Computed values

2H-WTe2 [P63/mmc], +2.4% biaxial strain in the (0001) plane | LDA | average volume per atom 25.1 Å³/atom
orthorhombic NiMg2O3 [Immm, no. 71] | PBEsol | average volume per atom 9.1 Å³/atom
hexagonal Ni5Co [P-62m, no. 189] | HSE03 | average volume per atom 11.1 Å³/atom
orthorhombic Ga3Cd2LiSc6 [Immm, no. 71] | PBEsol | average volume per atom 19.3 Å³/atom
tetragonal ZnLuLaCa [I4/mmm, no. 139] | HSE06 | average volume per atom 32.0 Å³/atom
tetragonal Au2BaBP [I4mm, no. 107] | OFR2 | average volume per atom 22.2 Å³/atom
rhombohedral Pt3Ru2 [R-3m, no. 166], +2.4% biaxial strain in the (0001) plane | HSE06 | average volume per atom 14.8 Å³/atom
SrK2S2 [P-3m1] | LDA | average volume per atom 27.9 Å³/atom